r2SCAN+rVV10 gives La5Sn2Bi2 (Cmce) a resistivity times mean free path along worst axis of 71.7 ×10⁻¹⁶ Ω m² and a spin polarisation of current of 43 %. r2SCAN predicts that La3VN5 (I4/mcm, No. 140) has a resistivity times mean free path along worst axis of 41.9 ×10⁻¹⁶ Ω m² and a spin polarisation of current of -96 %. r2SCAN predicts that BaAg3Al2 (Cmcm, No. 63) has a resistivity times mean free path along worst axis of 26.5 ×10⁻¹⁶ Ω m². r2SCAN predicts that Nb4InGaB2 (P-6m2, No. 187) has a resistivity times mean free path along worst axis of 28.7 ×10⁻¹⁶ Ω m². r2SCAN predicts that SrSc2MgAu4 (R-3m, No. 166) has a resistivity times mean free path along worst axis of 21.6 ×10⁻¹⁶ Ω m². r2SCAN predicts that LiPd5Tl2 (I4/mmm, No. 139) has a resistivity times mean free path along worst axis of 16.5 ×10⁻¹⁶ Ω m². r2SCAN gives TiV2Ir (P42/mmc, No. 131) a resistivity times mean free path along worst axis of 15.3 ×10⁻¹⁶ Ω m². r2SCAN gives ScMn2Al4 (I4/mmm, No. 139) a resistivity times mean free path along worst axis of 20.0 ×10⁻¹⁶ Ω m². r2SCAN gives Hf2ZrMn (Cmcm, No. 63) a resistivity times mean free path along worst axis of 69.7 ×10⁻¹⁶ Ω m². r2SCAN gives Ti4Ga2AlGe5 (I-4m2, No. 119) a resistivity times mean free path along worst axis of 119 ×10⁻¹⁶ Ω m². r2SCAN predicts that SrLaIn (P3m1) has a resistivity times mean free path along worst axis of 255 ×10⁻¹⁶ Ω m². r2SCAN+rVV10 gives SrGa2Bi (P21/m) a resistivity times mean free path along worst axis of 31.9 ×10⁻¹⁶ Ω m². r2SCAN gives MnPtZn2 (I4/mmm, No. 139) a resistivity times mean free path along worst axis of 17.5 ×10⁻¹⁶ Ω m². r2SCAN gives Ba2PdGa2 (C2/m) a resistivity times mean free path along worst axis of 50.5 ×10⁻¹⁶ Ω m². r2SCAN gives Sc7Fe2Se2 (Imm2) a resistivity times mean free path along worst axis of 268 ×10⁻¹⁶ Ω m². r2SCAN predicts that BaMgAgGa2 (Imm2, No. 44) has a resistivity times mean free path along worst axis of 20.0 ×10⁻¹⁶ Ω m². r2SCAN gives Ca2Pd3As (R-3m, No. 166) a resistivity times mean free path along worst axis of 19.8 ×10⁻¹⁶ Ω m². r2SCAN predicts that Nb3MoMn2 (P4/mmm, No. 123) has a resistivity times mean free path along worst axis of 58.4 ×10⁻¹⁶ Ω m². r2SCAN predicts that NbPt7 (C2/m) has a resistivity times mean free path along worst axis of 17.6 ×10⁻¹⁶ Ω m². r2SCAN gives Y2NiRh (Amm2, No. 38) a resistivity times mean free path along worst axis of 22.0 ×10⁻¹⁶ Ω m². r2SCAN gives Ag6(PF6)F6 (R-3) a resistivity times mean free path along worst axis of 388 ×10⁻¹⁶ Ω m² and a spin polarisation of current of -99 %. r2SCAN predicts that ordered CaMg0.5Zn2.5 (Cmcm, No. 63) has a resistivity times mean free path along worst axis of 22.1 ×10⁻¹⁶ Ω m². r2SCAN gives TiNbAuZn (Pmmm, No. 47) a resistivity times mean free path along worst axis of 14.7 ×10⁻¹⁶ Ω m². r2SCAN gives Sr2MgNiIn6 (P-3m1, No. 164) a resistivity times mean free path along worst axis of 19.3 ×10⁻¹⁶ Ω m². r2SCAN+rVV10 predicts that CrSbTe4 (C2/m, No. 12) has a resistivity times mean free path along worst axis of 57.6 ×10⁻¹⁶ Ω m². r2SCAN gives HfZrBiP (P-3m1, No. 164) a resistivity times mean free path along worst axis of 52.2 ×10⁻¹⁶ Ω m². r2SCAN+rVV10 predicts that Ga4Bi3As (R3m, No. 160) has a resistivity times mean free path along worst axis of 888 ×10⁻¹⁶ Ω m². r2SCAN predicts that V11W2 (R-3m, No. 166) has a resistivity times mean free path along worst axis of 22.2 ×10⁻¹⁶ Ω m² and a spin polarisation of current of 5 %. r2SCAN gives Ba2Au3InAl4 (P-4m2, No. 115) a resistivity times mean free path along worst axis of 43.6 ×10⁻¹⁶ Ω m². r2SCAN gives TiFeSi (Amm2, No. 38) a resistivity times mean free path along worst axis of 41.9 ×10⁻¹⁶ Ω m². r2SCAN gives NbNi8RhAl2 (P4/mmm, No. 123) a resistivity times mean free path along worst axis of 19.8 ×10⁻¹⁶ Ω m² and a spin polarisation of current of -4 %. r2SCAN predicts that Hf3Rh2Si3 (Cmcm, No. 63) has a resistivity times mean free path along worst axis of 20.8 ×10⁻¹⁶ Ω m².